Calculated properties

Task: estimate the DFT-r2SCAN result for A15 Zr3Sn [Pm-3n].
Answer: formation energy per atom -0.41 eV per atom

Q: What does DFT (LDA) give for PbGe5 [Imm2]?
A: The formation energy per atom is 0.09 eV per atom.

Task: estimate the DFT-PBEsol result for beryllium selenide (BeSe) [P42/mnm].
Answer: formation energy per atom -0.74 eV per atom

Q: What does AM05 give for V5Ge [Cmmm]?
A: The formation energy per atom is -0.21 eV per atom.

Q: What does SOGGA give for YNb3Al8 [R3m]?
A: The formation energy per atom is -0.31 eV per atom.

Task: estimate the DFT (LDA) result for SrOs2O6 [P-31m].
Answer: formation energy per atom -1.78 eV per atom

Task: estimate the DFT-PBEsol result for LaC3O6H3 [R3m].
Answer: formation energy per atom -1.51 eV per atom

Q: What does OFR2 give for Ru6GeSi2 [P-62m]?
A: The formation energy per atom is -0.14 eV per atom.

Q: What does PET-OMat-S (machine-learned potential) give for Cu3InFe2S6 [C2] (remark: not the ground state)?
A: The formation energy per atom is -0.35 eV per atom.

Q: What does RPA@PBEsol give for CoMg [Pm-3m] (remark: doubtful: it includes the strain energy of another functional's geometry)?
A: The formation energy per atom is 0.22 eV per atom.

Task: estimate the RPA@r2SCAN result for ZnAlB4 [Immm].
Answer: formation energy per atom 0.09 eV per atom

Q: What does BEEF-vdW give for ordered GeSe0.75S0.25 [Cm]?
A: The formation energy per atom is -0.21 eV per atom.

Q: What does DFT-r2SCAN give for MgSn5Te6 [C2/m]?
A: The formation energy per atom is -0.37 eV per atom.

Task: estimate the MACE-MPA-0 (machine-learned potential) result for ordered Cd0.25Zn0.75Te0.25S0.25Se0.5 [Amm2].
Answer: formation energy per atom -0.58 eV per atom

Task: estimate the rVV10 result for ordered Cd0.25Hg0.75O [Pm].
Answer: formation energy per atom -0.57 eV per atom

Q: What does PET-MAD-S 1.6 (machine-learned potential) give for Ca6SeTe3S2 [C2]?
A: The formation energy per atom is -2.14 eV per atom.